Simulation summary

Crystal & Space group & Method & Remark & Formation energy [eV/atom] \\
\hline
ordered Sn0.25Ge0.75Te0.125S0.125Se0.75 & Cm, no. 8 & DFT-r2SCAN & doubtful: it includes the strain energy of another functional's geometry & -0.22 \\
Sn3SiGe2O12 & P2, no. 3 & r2SCAN+D3(BJ) & doubtful: it includes the strain energy of another functional's geometry & -1.84 \\
ordered In0.5Al0.5P0.25As0.75 & Cm, no. 8 & DFT (LDA) & - & -0.33 \\
Co2Cu & I4/mmm, no. 139 & DFT-PBE & - & 0.12 \\
Sr6Ca3La5 & Pm, no. 6 & MS2 & doubtful: it includes the strain energy of another functional's geometry & 0.16 \\
Bi2AlGaO6 & R3 & DFT-PBEsol & - & -1.86 \\
FeGa & Pm-3m & PET-OMat-S (machine-learned potential) & - & -0.04 \\
ordered Cd0.4Hg0.2Zn0.4S & R3m, no. 160 & DFT-PBE & - & -0.57 \\
ordered Cs0.5Rb0.5O & Pmmn, no. 59 & DFT-PBEsol & - & -1.11 \\
Ni2PAsS2 & P21, no. 4 & DFT-PBEsol & doubtful: it includes the strain energy of another functional's geometry & -0.44 \\
Zr3Ru3VSi2 & P-62m & PW91 & doubtful: it includes the strain energy of another functional's geometry & -0.72 \\
NbSiC2 & P63mc, no. 186 & DFT-PBE & doubtful: it includes the strain energy of another functional's geometry & 0.12 \\
ordered Mg0.25Hg0.25Cd0.5Te & I-4, no. 82 & DFT-PBEsol & - & -0.43 \\
KPt2Se3 & R-3m & DFT (LDA) & doubtful: it includes the strain energy of another functional's geometry & -0.61 \\
Zn4CdS4Se & Cm & DFT (LDA) & doubtful: it includes the strain energy of another functional's geometry & -0.78 \\
Pt3PdSi4 & P21/m, no. 11 & DFT-PBEsol & - & -0.72 \\
NaLiCu2Se2 & P4mm & PET-OMAD-S (machine-learned potential) & - & -0.61 \\
Cu2Al3 & P-3m1, no. 164 & DFT (LDA) & - & -0.21 \\
HfGeSi2O8 & P21, no. 4 & DFT-r2SCAN & - & -2.78 \\
ordered Sb2S1.5Te1.5 & Cm, no. 8 & r2SCAN+D3(BJ)-ATM & doubtful: it includes the strain energy of another functional's geometry & -0.18 \\
PtPd3Ni2Si3 & Amm2, no. 38 & WC & doubtful: it includes the strain energy of another functional's geometry & -0.69 \\
ScVSiGe & Pmc21, no. 26 & PET-OMAD-S (machine-learned potential) & - & -0.52 \\
Sr2Pd4BiAsP2 & Amm2, no. 38 & SevenNet-0 (machine-learned potential) & - & -0.76 \\
PbCdTe2 & R-3m & DFT (LDA) & doubtful: it includes the strain energy of another functional's geometry & -0.29 \\